First-principles data

reaction RhCp(CO)2* → Rh(CO)2* + (Cp)* on Rh(111) precovered with 5.7 CO per nm², slab cell with a surface area of 1.57 nm² by harmonic transition-state theory on r2SCAN+rVV10//rev-vdW-DF2 (remark: the same calculation in rev-vdW-DF2 missed its lab check on clean surfaces' barriers; DFT didn't follow the whole path; the slab's lower magnetic state isn't used; may be too fast, as any rise to the separated fragments isn't counted) => log10 k_fwd (s⁻¹) at 200 °C 6.1, log10 k_fwd (s⁻¹) at 300 °C 7.2, log10 k_fwd (s⁻¹) at 400 °C 8.1, log10 of the reactive sticking coefficient at 300 °C, neglecting site blocking by the layer 0.0
clean AlN(10-10) surface, surface Al atom (bonded to 3 N, and to F of the adsorbate; level with the adsorbate-free surface's top heavy atom; one of 2 alike) beside reacted XeF2 (split into Xe (on Al) and 2 × F (on Al)), areal coverage of 1.08 per square nanometer by PBEsol ΔSCF on r2SCAN+rVV10 geometries (remark: its lab check passed, but had no case like this; other products may be lower; less sure, as electrons probably drifted into a level that the hole pulls down) => Al 2p3/2 core-level shift with respect to the substrate line 0.29 eV
diamond cubic elemental silicon, Au–Ga complex (Au_Si–Ga_Si), net magnetization 1 μB (q = +1), 2 μB (q = 0) by HSE06 + one-dimensional multiphonon theory (remark: the spin is unsure; from an extrapolated curve; such values missed their lab check badly, and real capture can be far faster) => hole capture cross-section σp at 300 K via direct multiphonon emission, defect charge q = 0 before capture 9.1e-15 cm², hole capture cross-section σp at 150 K via direct multiphonon emission, defect charge q = 0 before capture 3.7e-15 cm², hole capture cross-section σp at 450 K via direct multiphonon emission, defect charge q = 0 before capture 1.3e-14 cm², Cp (300 K, direct multiphonon capture, defect charge q = 0 before capture) 1.4e-07 cm³/s, local Arrhenius activation energy of the cross-section for capturing a hole at charge 0, near 300 K 0.03 eV
α-cristobalite SiO2(101) with a single-silanol density of 4.9 nm⁻², band of the rock of CH3 bonded to Si (mixed with the antisymmetric Si-C stretch of CH3 bonded to Si; the 2nd highest in wavenumber of 3 such; 2 modes per cell) at the reacting site before the step O-SiMe3* + Al2Me6 → O-Al2Me5* + SiMe4 (earlier: SiMe3(NMe2) binds at O-H and loses NMe2 as HNMe2), 1.6 nm² per periodic cell by r2SCAN+rVV10 (remark: such values missed their lab check in r2SCAN+rVV10) => harmonic wavenumber of the lowest mode in the band 758 cm^-1, harmonic wave number of the uppermost mode in the band 768 cm^-1
cubic aluminum monophosphide (AlP) (#216), Cd substituting for Al at the Al core of a 30° Shockley partial, Burgers vector 1/6⟨112⟩, line along ⟨110⟩, glide plane (111), core structure: glide set, with its core atoms paired along the line, one defect per 15.5 Å of line by r2SCAN (remark: not checked against measurements) => charge transition level ε(0/-1) in the bulk, relative to the VBM 0.22 eV
non-crystalline In-Zn oxide of metal composition In:Zn = 1:1, O atom (bonded to 3 In and 1 Zn; 3.93 Å from the defect) at an O vacancy holding two H (charge +2; as one H on metal and a hydroxyl; the missing O was bonded to 3 In and 1 Zn; nearest metals Zn at 1.8 Å, In at 2.2 Å, In at 2.3 Å, In at 2.8 Å and In at 3.0 Å) by r2SCAN (remark: such values missed their lab check; a learned potential made the glass) => oxygen-17 quadrupolar coupling C_Q 2.65 MHz, asymmetry ηQ of the quadrupole coupling tensor 0.43
gaseous PFCl2, name: dichlorofluorophosphine by G0W0@ωB97X-D3(BJ)//ωB97X-D3(BJ) => binding energy of occupied level 7 counted down from the HOMO, degenerate levels counted once 17.3 eV, binding energy of occupied level 8 counted down from the HOMO, degenerate levels counted once 17.5 eV
hexagonal tantalum(III) nitride (TaN) (#189), V_N–He complex by PBEsol on rescaled r2SCAN geometries (remark: not checked against measurements) => log10 of the vacancy-to-host-atom ratio at which half of the helium is trapped at 100 °C -15.9, log10 of the vacancy-to-host-atom ratio at which half of the helium is trapped at 400 °C -9.0, log10 of the vacancy-to-host-atom ratio at which half of the helium is trapped at 800 °C -5.7
ordered Hf0.5Zr0.5O2 (#7), Mg–Ta complex (Mg_Hf–Ta_Hf), ordered alloy, lowest-energy configuration for each charge state by HSE06 (remark: the supercell may bias an open shell's anisotropy; not checked against measurements) => ΔEf (q = 0) at a hydrostatic volume change ΔV/V0 = -1.5% -52 meV, ΔEf (q = 0) at a hydrostatic volume change ΔV/V0 = +1.5% 34 meV, strain-induced shift in formation energy under -2% in-plane biaxial strain on (001), charge state q = 0 -215 meV, strain-induced shift in formation energy under +2% in-plane biaxial strain on (001), charge state q = 0 64 meV, strain-induced shift in formation energy for charge state q = 0, uniaxial stress along [100], ε = -1% -21 meV, strain-induced shift in formation energy for charge state q = 0, uniaxial stress along [100], ε = +1% 4 meV
the reaction cyclo[C(CH2CH3)CH2CH2CH2CH]* → cyclo[C(CH2CH3)CH2CH2CHCH]* + H* on Ir(100) by optB88-vdW//rev-vdW-DF2 (remark: not checked against measurements) => surface reaction energy ΔE, each adsorbate in its own cell -0.42 eV
2H-MoTe2 (P63/mmc) with Ru on 4.17% of the Mo sites (5.4×10²⁰ cm⁻³), bulk layered crystal, periodic array of neutral dopants, at the undoped r2SCAN+rVV10 lattice, site symmetry mm2, no spin-orbit coupling by LAK on r2SCAN+rVV10 geometries (remark: not checked against measurements; another form is close in energy, and other methods may prefer it) => theoretical mean energy of the second-lowest impurity band in the gap relative to the VBM 0.96 eV, theoretical bottom of the second-lowest impurity band in the gap above the valence band edge 0.87 eV, theoretical upper edge of the second-lowest in-gap impurity band relative to the VBM 1.01 eV, filled fraction of the second-lowest in-gap dopant band 0.0 %, localisation on Ru of the next-to-lowest impurity band in the gap 21 %, localization on the atoms neighbouring Ru of the second-lowest in-gap impurity band 12 %
bare TiN(100), surface N atom (bonded to 5 Ti, and to Si of the adsorbate; level with the adsorbate-free surface's top heavy atom) beside the adsorbed product of the step SiH3* → SiH2* + H* (earlier: SiH3(NiPr2) dissociates at its bond to NiPr2), coverage 0.86 per nm² by r2SCAN+rVV10 (remark: the product may have lower forms) => shortest N–Ti bond 2.14 Å, largest bond length d(N–Ti) 2.24 Å, interatomic distance of the N-Si bond (substrate to adsorbate) 1.81 Å